When hydrogen interstitial (H_i) in a-In-Sn-Zn-O with In:Sn:Zn = 4:1:1 (N = 150 atoms, sample 1, EF − E_CBM = 0, with respect to ½H₂) is calculated with DFT (r2SCAN) (remark: a learned potential made the glass; the activation energy is too high, to judge by measurements on In-Ga-Zn oxides), the ΔEf(min) + ΔEm(long-range) for charge state +1 is -0.36 eV.
When hydrogen interstitial (H_i) in a-In-Si-Zn-O with In:Si:Zn = 3:1:2 (N = 145 atoms, sample 6, EF − E_CBM = 0, with respect to ½H₂) is calculated with DD-PBE0 (remark: a learned potential made the glass; the activation energy is too high, to judge by measurements on In-Ga-Zn oxides), the ΔEf(min) + ΔEm(long-range) for charge state +1 is 0.72 eV.
When interstitial H in amorphous SnO2 (156-atom sample no. 2, Fermi level at the conduction band minimum, against ½H2) is calculated with HSE06 (relaxed in HSE06) (remark: a learned potential made the glass; the activation energy is too high, to judge by measurements on In-Ga-Zn oxides), the ΔEf(min) + ΔEm(long-range) for charge state +1 is -0.30 eV.